Computed values

| Compound | Space group | Functional | Enthalpy of formation [eV atom⁻¹] | experiment |
|---|---|---|---|---|
| Cs2GeF6 | P42/mnm | r²SCAN+rVV10 | -2.98 | - |
| trigonal LaTiSbO6 | P312 | DFT-HSE06 | -2.70 | - |
| tetragonal TbOs2SiB | I4mm | DFT-PBE | -0.50 | - |
| K4Nb2S11 | C2 | r²SCAN+rVV10 | -1.03 | - |
| monoclinic La2O2(SO4) | C2/c | DFT-r2SCAN | -2.96 | - |
| monoclinic (H3O)MgF3·6H2O | Pc | r²SCAN+D3 | -1.41 | - |
| monoclinic NaMnCr3S6 | C2 | DFT-HSE06 | -1.13 | - |
| tetragonal Mn4FeH | I4/mmm | DFT-r2SCAN | 0.03 | - |
| cubic SrYPd6 | Fm-3m | DFT-r2SCAN | -0.61 | - |
| rhombohedral FeCl2 | R-3 | DFT-PBE | -0.59 | FeCl2 (lawrencite, R-3m): formation enthalpy = -341.8 kJ/mol (298 K) |
| rock-salt ThC | Fm-3m | DFT-r2SCAN | -0.41 | formation enthalpy = -29.6 kcal/mol (single crystal, 298 K) |
| cubic Li4PbO4 | P-43m | DFT-HSE06 | -1.57 | - |
| LuScCu2Si2 | P-6m2 | DFT-r2SCAN | -0.66 | - |
| monoclinic Li2CoO3 | C2/m | r²SCAN+U | -1.50 | - |
| TlIn3S5 | C2/m | r²SCAN+rVV10 | -0.75 | - |
| CsAgH2 | Immm | DFT-r2SCAN | -0.12 | - |